Computed values

Task: estimate the GGA-PBEsol result for InGaAlP$_{3}$ (space group P3m1, No. 156).
Answer: transverse acoustic velocity v$_{T}$ in polycrystalline form 3.291 km/s and Θ$_{D}$ (elastic) 389.8 K

Task: estimate the GGA-PBE result for tetragonal RbTaO$_{3}$.
Answer: transverse acoustic velocity v$_{T}$ in polycrystalline form 2.942 km/s and Θ$_{D}$ (elastic) 402.6 K